DFT results

According to r2SCAN+rVV10, BaSr2Te3 [Immm] has an average Ba Bader charge of 1.40 e, an average Sr Bader charge of 1.49 e and an average Te Bader charge of -1.46 e. At the r2SCAN meta-GGA level, Y₂Zr₂GaSb [I4mm, no. 107] shows an average Y Bader charge of 1.51 e, an average Zr Bader charge of 0.56 e, an average Ga Bader charge of -2.08 e and an average Sb Bader charge of -2.06 e. At the r2SCAN meta-GGA level, Ca₂PtCu₃Al₄ [P4̄m2, no. 115] shows an average Ca Bader charge of 1.40 e, an average Pt Bader charge of -2.52 e, an average Cu Bader charge of -1.70 e and an average Al Bader charge of 1.21 e. According to r2SCAN meta-GGA, HoRu₂SiC [Cmcm, no. 63] has an average Ho Bader charge of 1.78 e, an average Ru Bader charge of -0.42 e, an average Si Bader charge of 0.23 e and an average C Bader charge of -1.17 e. According to r2SCAN meta-GGA, Rh₂Ga₃ [P3̄m1, no. 164] has an average Rh Bader charge of -0.82 e and an average Ga Bader charge of 0.54 e. According to r2SCAN+rVV10, CaBi₂Se₄ [R3̄m, no. 166] has an average Ca Bader charge of 1.48 e, an average Bi Bader charge of 1.14 e and an average Se Bader charge of -0.94 e. At the r2SCAN meta-GGA level, MoCoP [P21/m] shows an average Mo Bader charge of 0.82 e, an average Co Bader charge of -0.02 e and an average P Bader charge of -0.81 e. According to r2SCAN+rVV10, C₃₂H₂₄N₂O₁₄Rh₂ [P1̄, no. 2] has an average N Bader charge of -1.27 e, an average H Bader charge of 0.08 e, an average Rh Bader charge of 1.10 e, an average C Bader charge of 0.25 e and an average O Bader charge of -0.68 e.